DFT results

formula, symmetry, system, theory, remark, result
4H-SiC, -, "H_i defect, 4H polytype, charge 0, spin 1/2, about C3v symmetry, nucleus: C with 4 Si at 1.88 to 1.89 Å, 3.83 Å from the atom with the most spin, mean of 3 alike", HSE, this charge is never the stable one, isotropic ¹³C hyperfine coupling constant 16.2 MHz; dipolar ¹³C hyperfine coupling constant T (A∥ = a_iso + 2T) 1.82 MHz; integrated spin magnetization in the atom's Voronoi volume 0.018 electrons; s-orbital spin population in the atom's PAW sphere 0.003 electrons; p-orbital spin population in the atom's PAW sphere 0.010 electrons
freestanding nanosheet of polar Pmn2_1-phase HfO2 with (010) faces and 2 cation layers, -, "clean slab, indexed to a 3.4 × 5.1 × 3.8 Å bulk cell", r2SCAN+rVV10, not checked against measurements, "mean interplanar spacing of cation planes 1 and 2 over both film surfaces, indexed from each surface inwards 2.465 Å"
pair of neutral Rh atoms in vacuum, -, "lowest-energy state found, classical scattering from the repulsive branch, as a function of c.m. collision energy", scalar-relativistic MP2, "not checked against measurements; far from CCSD(T), as second order isn't enough", transport cross section at 100 eV 4.53 Å²; transport cross section at 300 eV 3.04 Å²
antipolar Pbca phase of ZrO2 with Y substituted on 6.25% of the cation sites and 1.56% of the O sites vacant for charge compensation, -, "polar-phase (001) in-plane lattice, ε∥ = -2%, this phase in its lowest-energy epitaxial orientation, single quasirandom Zr30Y2O63 supercell", r2SCAN+rVV10, -, effective CN of Y 6.4; average length of bonds to Y 2.258 Å; effective CN of Zr 6.7; average length of bonds to Zr 2.147 Å; effective CN of O 3.4; average length of bonds to O 2.149 Å
non-crystalline SiO2 with 4.1 surface OH groups per square nanometer, -, "reaction O-[C6H15Si]* + HfCl4 → O-HfCl3* + [C6H15Si]Cl at a full inhibitor layer of butyl(dimethylamino)dimethylsilane (bound by SiMe2(nBu)(NMe2) + H* → SiC6H15* + C2H7N; 2.1 per nm²), less one molecule per cell,, 1.45 nm² supercell, gas pressure 10 Pa", transition-state theory on ωB97M-V//r2SCAN+rVV10, not checked against measurements; one patch of a glass that a learned potential made; the slab has a lower form; with estimated vibrations, log10[k(250 °C)/s⁻¹] for the adsorbed precursor state reacting -1.3
electron-induced dipolar dissociation of gaseous Ir(OAc)2 into Ir(OAc)⁺ and OAc⁻, -, -, ωB97M-V//ωB97X-D3(BJ), not checked against measurements, thermodynamic energy threshold E_thr at 0 K 9.50 eV
Sn3 Sr1, "R-3m, No. 166", at the r2SCAN equilibrium geometry, LAK, -, "product of bulk resistivity and electron mean free path for current along a, with constant mean free path 28.2 ×10⁻¹⁶ Ω m²; (ρ₀λ)_c, constant mean free path 27.4 ×10⁻¹⁶ Ω m²; constant-mean-free-path ρλ (harmonic mean over the three principal axes) 28.0 ×10⁻¹⁶ Ω m²"
low-density amorphous InGaZnO4 (4.75 g/cm³), -, "Zn atom (neighbours O at 1.82, 1.88 and 1.91 Å; nearest metal Zn at 3.08 Å; 2.15 Å from the defect) at an O vacancy (charge +1; the missing O was bonded to 1 In and 3 Zn; nearest metals In at 2.1 Å, Zn at 2.1 Å, Zn at 2.4 Å, Zn at 3.0 Å and Zn at 3.1 Å)", r²SCAN, not checked against measurements; a learned potential made the glass; it may ionize in a larger cell; the isotropic part lacks core polarization; this form is never the stable one in HSE06, ⁶⁷Zn isotropic hyperfine parameter A_iso 7.4 MHz; smallest-magnitude principal component of the zinc-67 hyperfine interaction 4.8 MHz; intermediate-magnitude principal value of the ⁶⁷Zn hyperfine tensor 7.0 MHz; principal value of A(⁶⁷Zn) with the largest magnitude 10.5 MHz
single Mn atom on free-standing monolayer 1H-WSe2 with one Se of the top layer substituted by O, -, "in its adsorbed configuration, reached from the upper face", r2SCAN+rVV10, this method missed its lab check, out-of-plane position relative to the sheet center plane 3.00 Å
subsurface interstitial N under the Ru(0001) surface, -, "1.7 N atoms/nm², most stable site 2.15 to 4.3 Å deep", BEEF-vdW on rescaled rev-vdW-DF2 geometries, the same calculation in rev-vdW-DF2 missed its lab check on pure metals, "incorporation energy of N with μ_N = E(NH3) − 3/2 E(H2) (gas-phase molecules, negative when exothermic) 2.85 eV; ΔE vs. N(ads) 3.03 eV"
C, "Fd-3m, No. 227", "migration of the Ge interstitial, path: the lowest for long-range travel, charge +2", GGA-PBEsol, a rival form or path lies close; the same calculation in r2SCAN missed its lab check, "ΔP_min, lowest principal value of the transition-state elastic dipole tensor less the orientational average of the ground-state one (P > 0 for expansion) -35.0 eV; intermediate principal value of the saddle-point elastic dipole tensor relative to the orientation-averaged ground state (positive = expansive) -2.1 eV; largest principal value of the saddle-point elastic dipole tensor relative to the orientationally averaged ground-state dipole tensor (positive for lattice expansion) 32.7 eV"
polar o-HfO2 with 3.12% of the cations replaced by Ca and 1.56% of the O sites left vacant as compensation, -, "(111) film, biaxial strain ε = 0%, one Hf31CaO63 quasirandom cell, lowest-lying unconstrained +P to −P path found, 32 f.u.", r2SCAN+rVV10, not checked against measurements, "energy barrier to polarisation reversal, ΔEb 52.9 meV per formula unit"
"Al(NMe2)3 adsorbed on bare Si(100), with buckled dimers (p(2×2))", -, "undissociated, 0.85 molecules/nm²", ωB97M-V//r2SCAN+rVV10, "the same calculation in r2SCAN+rVV10 missed its lab check; counts from the monomer, though the vapour can be largely dimers", adsorption energy E_ads (negative = exothermic) -4.22 eV
Nb(110) with 7.3×10¹⁴ F/cm² on its terrace, -, "etch step *NbO + *F → NbOF(g) (the Nb is an adatom, and takes F from the terrace), 1.23 nm² surface cell", transition-state theory on rev-vdW-DF2//r2SCAN+rVV10, not checked against measurements; its electronic state is in doubt; the products lie above the transition state, log10(k [s⁻¹]) of the activated step at 25 °C 7.4; log10(k [s⁻¹]) of the activated step at 250 °C 9.8; log10(k [s⁻¹]) of the activated step at 600 °C 11.2
Ir(111)-(2×2) with 0.25 ML of O in fcc sites, -, "O atom (in CO; bonded to C) of reacted CoCp(CO)2 (split into C6H5CoO (on Ir) and CO (on Ir)), adsorption density 0.98 nm⁻²", r2SCAN ΔSCF on r2SCAN+rVV10 geometries, not checked against measurements; other products may be lower, "core-level O 1s binding-energy shift (relative to O bonded to C in gaseous CoCp(CO)2, after adding the adsorbate-free surface's work function) -1.05 eV; initial-state part of the O 1s shift (relative to O bonded to C in gaseous CoCp(CO)2, after adding the adsorbate-free surface's work function) 1.27 eV; final-state (screening) part of the O 1s shift (relative to O bonded to C in gaseous CoCp(CO)2, after adding the adsorbate-free surface's work function) -2.32 eV"
O vacancy with added N near the amorphous Al2O3/amorphous SiO2 interface, -, "z = 1.2 Å into amorphous Al2O3, with z = 0 at interface 1", HISS, one site in one model; a nearby site is lower; a lower state of another sort isn't counted; includes a wider rearrangement of the stack; a lower structure may be missing; not checked against measurements, "reaction energy for defect passivation using N2 molecules as source or sink of atoms, Fermi level at the middle of the amorphous Al2O3 band gap (exothermic negative) 0.20 eV; E_reaction (passivation by NH3, −3/2 H2) at EF = E_midgap of a-Al2O3, negative for exothermic 1.42 eV"